Task: estimate the HISS result for hydrogen interstitial (H_i) in amorphous In-Si oxide with In:Si = 5:1 (remark: a learned potential made the glass; not checked against measurements; some of its traps are shallow in r2SCAN, and may ionise in a larger cell).
Answer: standard deviation over samples of the +1/-1 occupancy level, each charge at its most stable site 0.07 eV

Task: estimate the HSE06 result for interstitial H in amorphous In-Sn-Zn oxide (In:Sn:Zn = 1:1:1) (remark: a learned potential made the glass; not checked against measurements; the RPA puts such levels lower in energy; some of its traps are shallow in r2SCAN, and may ionise in a larger cell).
Answer: standard deviation over samples of the +1/-1 occupancy level, each charge at its most stable site 0.21 eV

Q: What does DD-PBE0 give for hydrogen interstitial (H_i) in amorphous Sn-Zn oxide with Sn:Zn = 1:1 (remark: a learned potential made the glass; not checked against measurements; some of its traps are shallow in r2SCAN, and may ionise in a larger cell)?
A: The standard deviation over samples of the +1/-1 occupancy level, each charge at its most stable site is 0.23 eV.